DFT results

Task: estimate the r²SCAN result for a (100) film of Ir4Al (about 9 Å thick ({310} on the underlying cubic axes), with Co for the outermost Ir).
Answer: DOS within ~0.2 eV of E_F 0.786 states/eV per atom, spin polarization around the Fermi energy -5.84 % and highest spin moment of any atom 2.052 Bohr magnetons

Q: What does optPBE-vdW give for CaAu₂GaAl in P4/nmm?
A: The DOS within ~0.2 eV of E_F is 0.437 states/eV per atom.

Q: What does HSE give for Au₃Ag₂CuIn₂ in Cm?
A: The DOS within ~0.2 eV of E_F is 0.236 states/eV per atom.

Q: What does HSE give for the Sn₃BiTe₄ (101̄0) surface in R3̄m (5.3 Å film)?
A: The DOS within ~0.2 eV of E_F is 0.227 states/eV per atom.

Task: estimate the vdW-DF-C09 result for a (110) film of Cr3Pd2 (about 8 Å thick).
Answer: DOS within ~0.2 eV of E_F 0.920 states/eV per atom

Q: What does HSE give for a (112̄0)-oriented slab of AuBi₂As (about 10 Å thick (on the ordered crystal's own axes), with Ni for the outermost Au) (remark: doubtful)?
A: The DOS within ~0.2 eV of E_F is 0.472 states/eV per atom.

Task: estimate the AM05 result for the Co₃Cu (112̄0) surface in R3̄m (6.1 Å film).
Answer: DOS within ~0.2 eV of E_F 1.107 states/eV per atom, spin polarization around the Fermi energy -69.56 % and highest spin moment of any atom 1.875 Bohr magnetons

Q: What does r²SCAN+SOC give for the Zr₅TiC₆ (100) surface in C2/m (13.8 Å film)?
A: The DOS within ~0.2 eV of E_F is 0.127 states/eV per atom.

Q: What does N12 give for a nanosheet of TaPdNiTe₃ in P2₁/m (2 layers)?
A: The DOS within ~0.2 eV of E_F is 0.380 states/eV per atom.

Q: What does HSEsol give for Pd₃Cu₂ in P4/mmm?
A: The DOS within ~0.2 eV of E_F is 0.487 states/eV per atom.

Q: What does r²SCAN give for the Ta₂MnFe (110) surface in P4/mmm (8.6 Å film)?
A: The DOS within ~0.2 eV of E_F is 0.750 states/eV per atom, the spin polarization around the Fermi energy is 10.66 % and the highest spin moment of any atom is 3.047 Bohr magnetons.

Task: estimate the r²SCAN result for the HfZrAg (100) surface in I4mm (6.4 Å film).
Answer: DOS within ~0.2 eV of E_F 1.127 states/eV per atom

Task: estimate the r²SCAN result for a (001)-oriented slab of ZrTi₃Nb₃ (about 15 Å thick (on the ordered crystal's own axes)).
Answer: DOS within ~0.2 eV of E_F 1.381 states/eV per atom

Task: estimate the HSE result for a (112̄0)-oriented slab of ScPdSi (about 11 Å thick (on the ordered crystal's own axes), with Ag for the outermost Pd).
Answer: DOS within ~0.2 eV of E_F 0.362 states/eV per atom

Q: What does HSE12 give for a nanosheet of TaPdTe₅ in Cmcm (2 layers)?
A: The DOS within ~0.2 eV of E_F is 0.217 states/eV per atom.

Q: What does vdW-DF2 give for the (001) surface of Zr8CN2 in C2/m (9.7 Å film)?
A: The DOS within ~0.2 eV of E_F is 1.106 states/eV per atom.

Q: What does GGA-PBEsol give for the PtIn₂ (101) surface in I4/mcm (4.2 Å film)?
A: The DOS within ~0.2 eV of E_F is 0.655 states/eV per atom.

Task: estimate the GGA-PBEsol result for a (110)-oriented slab of HfAu₂Zn (about 9 Å thick, with Zr for the outermost Hf).
Answer: DOS within ~0.2 eV of E_F 0.631 states/eV per atom

Q: What does GGA-PBEsol give for Mg2LaPt in Cmcm?
A: The DOS within ~0.2 eV of E_F is 0.567 states/eV per atom, the Voigt–Reuss–Hill shear modulus is 31.34 GPa, the isotropic Young's modulus in the Voigt–Reuss–Hill (VRH) scheme is 81.14 GPa, the Voigt-Reuss-Hill Poisson ratio ν_VRH is 0.295, the polycrystalline P-wave velocity is 3.933 km s⁻¹ and the polycrystalline transverse sound velocity is 2.122 km s⁻¹.

Q: What does r²SCAN give for the TiCoNiZn (100) surface in I4̄m2 (3.8 Å film)?
A: The DOS within ~0.2 eV of E_F is 0.856 states/eV per atom.

Task: estimate the TM result for the (110) surface of PdAgZn2 in Fm-3m (10.8 Å film).
Answer: DOS within ~0.2 eV of E_F 0.349 states/eV per atom

Q: What does r²SCAN+SOC give for Np₂Pt₂In in P4/mbm (remark: not the ground state)?
A: The DOS within ~0.2 eV of E_F is 0.983 states/eV per atom, the highest spin moment of any atom is 3.442 Bohr magnetons and the largest orbital moment magnitude on any atom is 1.516 Bohr magnetons.

Task: estimate the WC result for WIr₃ in Pm3̄m.
Answer: DOS within ~0.2 eV of E_F 0.705 states/eV per atom and average band velocity magnitude at E_F 4.575 10⁵ m/s

Q: What does vdW-DF-cx give for the AgCuNiSn (010) surface in Ama2 (8.9 Å film) (remark: doubtful)?
A: The DOS within ~0.2 eV of E_F is 0.519 states/eV per atom.

Task: estimate the BEEF-vdW result for the La₂Fe₂Al₂C (010) surface in C2/m (6.3 Å film).
Answer: DOS within ~0.2 eV of E_F 1.153 states/eV per atom

Q: What does GGA-PBEsol give for the (001) surface of Rh5Ni4 in I4/mmm (3.6 Å film) (remark: doubtful)?
A: The DOS within ~0.2 eV of E_F is 1.923 states/eV per atom.

Task: estimate the r²SCAN result for a (001)-oriented slab of ScTiIr (about 8 Å thick (on the ordered crystal's own axes)).
Answer: DOS within ~0.2 eV of E_F 1.035 states/eV per atom

Task: estimate the GGA-PBEsol result for MgIrZn in I4mm.
Answer: DOS within ~0.2 eV of E_F 0.259 states/eV per atom, average band velocity magnitude at E_F 7.453 10⁵ m/s, Voigt–Reuss–Hill shear modulus 64.26 GPa, isotropic Young's modulus in the Voigt–Reuss–Hill (VRH) scheme 162.7 GPa, elastic constant C11 186.9 GPa and elastic constant C12 112.4 GPa

Q: What does r²SCAN+SOC give for the Mo₂C (112̄0) surface in R3̄m (5.9 Å film)?
A: The DOS within ~0.2 eV of E_F is 0.795 states/eV per atom.

Task: estimate the GGA-PBEsol result for the D019 MoIr₃ (0001) surface (6.6 Å film).
Answer: DOS within ~0.2 eV of E_F 0.641 states/eV per atom

Q: What does TASK give for Co in P6/mmm?
A: The DOS within ~0.2 eV of E_F is 0.684 states/eV per atom, the average band velocity magnitude at E_F is 4.003 10⁵ m/s, the spin polarization around the Fermi energy is -66.54 % and the highest spin moment of any atom is 1.823 Bohr magnetons.
Measurements on Co (P63/mmc) find an ordered moment of 1.72 μB (for Co, 0 K, neutron diffraction).

Q: What does BLYP give for the SrMg₂Ag₄ (100) surface in I4/mmm (10.7 Å film) (remark: doubtful)?
A: The DOS within ~0.2 eV of E_F is 0.426 states/eV per atom.